An As dopant on a S site in orthorhombic ordered MgS<sub>0.25</sub>Te<sub>0.75</sub> in Pmm2 (1 in 4) was studied in r2SCAN+D3(BJ)-ATM (remark: doubtful: it includes the strain energy of another functional's geometry), where its substitution energy E<sub>sub</sub> equals 3.09 eV.
Within DFT (r2SCAN), an O dopant on a F site in rhombohedral strontium manganese fluoride (SrMnF<sub>6</sub>) in R-3m (1 in 24) (remark: doubtful) is found to have a substitution energy E<sub>sub</sub> of 3.14 eV.
Within DFT (PBEsol), Sn substituting for Hf in Ca3Hf2TaN6 in C2/m (1 in 6) (remark: doubtful: it relaxed to a cell whose proportions differ from the given one's by over 8%) is found to have a substitution energy E<sub>sub</sub> of 5.29 eV.
Within DFT (r2SCAN), a vanadium dopant on a Ge site in tetragonal hafnium germanide (Hf<sub>3</sub>Ge<sub>2</sub>) in P4/mbm (1 in 12) is found to have a substitution energy E<sub>sub</sub> of 2.68 eV.
A Hf dopant on a Ti site in A15 Ti<sub>3</sub>Ir (1 in 24) was studied in DFT (PBEsol), where its substitution energy E<sub>sub</sub> equals 0.30 eV.
Within DFT (PBEsol), an As dopant on a N site (site 2 of 2) in trigonal Nb<sub>6</sub>CN<sub>2</sub> in P312 (1 in 6) is found to have a substitution energy E<sub>sub</sub> of 4.88 eV.
A Mn dopant on a W site in hexagonal tungsten carbide (1 in 18) was studied in DFT (r2SCAN), where its substitution energy E<sub>sub</sub> equals 1.57 eV.
Within hybrid DFT (HSE06), an Al dopant on a Ga site in tetragonal Ti<sub>4</sub>Ru<sub>5</sub>Ga intermetallic in P4/mmm (1 in 4) is found to have a substitution energy E<sub>sub</sub> of -0.66 eV.
A N dopant on an O site (6-fold site) in orthorhombic barium titanium niobium oxide (BaTi<sub>2</sub>Nb<sub>2</sub>O<sub>6</sub>) in Cmmm (1 in 18) was studied in WC (remark: doubtful: it includes the strain energy of another functional's geometry), where its substitution energy E<sub>sub</sub> equals 3.14 eV.
Mo substituting for Ta in TaNb5C3 in R3 (1 in 4) was studied in DFT (PBEsol), where its substitution energy E<sub>sub</sub> equals 0.68 eV.
I substituting for Te (site 1 of 2) in Sc4SbTe3 in C2/m (1 in 18) was studied in DFT (PBEsol), where its substitution energy E<sub>sub</sub> equals 0.87 eV.
Within hybrid DFT (HSE06), an Au dopant on a Mg site in chalcopyrite magnesium germanium phosphide (1 in 10) (remark: doubtful: it includes the strain energy of another functional's geometry) is found to have a substitution energy E<sub>sub</sub> of 2.05 eV.
Within MACE-MPA-0 (machine-learned potential), a Cr dopant on a Nb site in 2H-niobium diselenide in P6<sub>3</sub>/mmc (1 in 8) (remark: doubtful: it includes the strain energy of another functional's geometry) is found to have a substitution energy E<sub>sub</sub> of 1.45 eV.
Within r2SCAN+SOC, a Zn dopant on a Cu site (11-fold site) in triclinic barium copper phosphide (BaCu<sub>8</sub>P<sub>4</sub>) in P-1 (1 in 16) (remark: doubtful: it includes the strain energy of another functional's geometry) is found to have a substitution energy E<sub>sub</sub> of 0.10 eV.
Within mBEEF, a Hf dopant on a Zr site (site 1 of 3) in monoclinic zirconium titanium nitride (Zr<sub>5</sub>TiN<sub>6</sub>) in C2/m (1 in 15) (remark: doubtful: it includes the strain energy of another functional's geometry) is found to have a substitution energy E<sub>sub</sub> of 0.01 eV.
A Nb dopant on a Ta site (site 1 of 2) in rhombohedral hafnium tantalum molybdenum carbide (HfTa<sub>2</sub>MoC<sub>3</sub>) in R3m (1 in 8) was studied in DFT (PBEsol), where its substitution energy E<sub>sub</sub> equals 0.17 eV.